Computed values

Q: What does LAK on r2SCAN geometries give for a Ga atom (bonded to 5 O; 3.38 Å from the defect) at an O vacancy holding one H (charge +1; as H on metal; the missing O was bonded to 1 In, 1 Ga and 1 Zn; nearest metals Ga at 1.7 Å, Zn at 2.1 Å, In at 2.3 Å, Zn at 2.8 Å and Zn at 3.0 Å) in non-crystalline InGaZnO4 (remark: such values missed their lab check; a learned potential made the glass)?
A: The ⁷¹Ga quadrupolar coupling constant C_Q is 19.2 MHz.

Task: estimate the HSE06 on r2SCAN geometries result for a Ga atom (bonded to 4 O; 3.16 Å from the defect) at an O vacancy (charge +2; the missing O was bonded to 2 Ga and 1 Zn; nearest metals Ga at 1.9 Å, Ga at 2.0 Å, Zn at 2.2 Å, Zn at 3.1 Å and Ga at 3.2 Å) in amorphous gallium-zinc oxide (1:1 Ga:Zn) (remark: such values missed their lab check; a learned potential made the glass).
Answer: ⁷¹Ga quadrupolar coupling constant C_Q -14.8 MHz

Q: What does DFT-r2SCAN give for a Ga atom (bonded to 5 O; to 4 O without the defect; 2.40 Å from the defect) at interstitial H (charge -1; as a hydroxyl; nearest metals Ga at 2.4 Å, Zn at 2.4 Å, Zn at 2.6 Å, Zn at 2.7 Å and Zn at 2.9 Å) in amorphous mixed oxide of indium, gallium and zinc in the atomic proportions 2:1:2 (remark: such values missed their lab check; a learned potential made the glass; metals trap two of the electrons, and in HSE06 such forms are almost never as stable as charge +1; includes a lasting rearrangement of the glass)?
A: The ⁷¹Ga quadrupolar coupling constant C_Q is 10.7 MHz and the η (EFG) is 0.68.

Task: estimate the DFT-r2SCAN result for a Ga atom (bonded to 4 O; 2.37 Å from the defect) at interstitial H (charge -1; as a hydroxyl; nearest metals Ga at 2.4 Å, Zn at 2.5 Å, In at 2.6 Å, Zn at 2.7 Å and Ga at 3.1 Å) in amorphous mixed oxide of indium, gallium and zinc in the atomic proportions 2:1:1 (remark: such values missed their lab check; a learned potential made the glass; metals trap two of the electrons, and in HSE06 such forms are almost never as stable as charge +1; includes a lasting rearrangement of the glass).
Answer: ⁷¹Ga quadrupolar coupling constant C_Q -15.3 MHz and η (EFG) 0.47